Computed values

KTlCr$_2$F$_6$ [No. 97] | r2SCAN+U | enthalpy of formation -2.65 eV/atom